Simulation summary

Compound, Space group, Case, experiment, Functional, Remark, Result
YZn8Ti7F48, R-3, -, -, r²SCAN, the magnetic order is undecided, largest site-resolved magnetic moment 0.06 Bohr magnetons; volume magnetization μ0M 0.01 T; Fermi-level spin polarization magnitude 98 %
Mg14CdSn, P-6m2, -, -, r²SCAN, -, magnetic moment per atom 0.00 μB/atom
Sc16Al47Si, I4/mmm, -, -, r²SCAN, -, mass per unit volume 3.08 g/cm3; signed distance to the hull of all other phases (positive above) 5 meV/atom; cohesive energy 4.19 eV atom⁻¹; DOS at EF 0.30 per eV per atom
MnAs2O6, P-31m, -, -, r2SCAN+U, -, computed min. direct gap 2.77 eV; computed electronic band gap Eg with SOC included 2.66 eV
Dy2FeN3, Immm, -, -, r²SCAN, -, bulk modulus 190 GPa
Li2MgFeSi5O13, P-1, -, -, r²SCAN, the magnetic order is undecided, largest site-resolved magnetic moment 3.27 Bohr magnetons; volume magnetization μ0M 0.00 T; energy of the lowest non-ferromagnetic order relative to the ferromagnetic state 0.0 meV per magnetic atom
La2BiTe, I41/amd, -, -, r2SCAN+rVV10, -, shear modulus 30 GPa; Young's modulus E 77 GPa
Mg6AgIn3, P21/m, (31-1) slab, -, r²SCAN, -, work function 3.85 eV
Ba4MgSi2N6, Fddd, -, -, "the study of doping limits (r2SCAN, against HSE06's band edges)", -, n-type Fermi-level pinning position below the conduction band edge -0.15 eV; EF − EV at the p-type doping limit 0.53 eV; lower of the n-type and p-type doping limits -0.15 eV
Sm3Pt8Ge3, C2/m, (20-1) slab, -, "BEEF-vdW, on RPBE's structures", -, E_ads(O) from BEEF-vdW -0.68 eV; adsorption energy ΔE_ads of CO calculated with the BEEF-vdW functional -0.64 eV; ΔE_O* − ΔE_CO* (BEEF-vdW) -0.04 eV
Sc6NpO12, R-3, -, -, HSE06, -, computed bandgap 4.02 eV
In2GeSe, I-42d, -, -, HSE06, -, computed bandgap 0.39 eV
Sc3Tl, Pm-3m, -, -, r²SCAN, -, volume 23.1 Å^3/atom
MgVSi2O6, C2/c, -, -, BEEF-vdW, -, formation enthalpy -2.59 eV atom⁻¹
Li2HgSnSe4, Pc, -, Li2HgSnSe4 (Pmn21): band gap = 1.93 eV (single crystal), HSE06, -, computed min. direct gap 2.18 eV
Ti4AgN2, Cmcm, -, -, HSE06, -, computed bandgap 0.00 eV